Relaxed structures from a DFT study of the aqueous cleavage of the Si-C bond of Si(OH)3-CH2SiH3 (a cluster model of SiC or SiCO) by HF with H3O⁺; 3 further explicit waters, its parts already together

They can include metastable forms and fragments. Learned potentials proposed many of the starting structures.

The reactants' complex (1 C, 1 F, 18 H, 7 O and 2 Si atoms, charge +1, singlet), relaxed in B3LYP-D4 in a continuum of water:
29
pbc="F F F"
O -0.24 1.26 0.162
Si 1.087 0.359 0.553
O 0.645 -0.523 1.872
O 1.259 -0.724 -0.678
C 2.593 1.38 0.832
Si 3.107 2.564 -0.535
F -3.588 -0.434 -1.4
O -1.755 0.938 -2.038
O -0.392 -2.891 -1.033
O -2.579 -2.285 0.102
O -1.939 -1.301 2.357
H -0.501 2.015 0.712
H 1.303 -1.057 2.343
H 1.637 -0.444 -1.526
H 2.439 1.972 1.752
H 3.436 0.694 1.033
H 2.087 3.629 -0.709
H 4.406 3.201 -0.203
H 3.252 1.839 -1.824
H -3.002 -1.578 -0.467
H -1.187 1.101 -1.238
H -2.79 0.198 -1.689
H -2.044 1.812 -2.349
H 0.245 -2.147 -0.905
H 0.031 -3.669 -0.637
H -2.352 -1.863 1.022
H -1.682 -2.55 -0.35
H -2.464 -0.52 2.595
H -1.013 -0.977 2.248
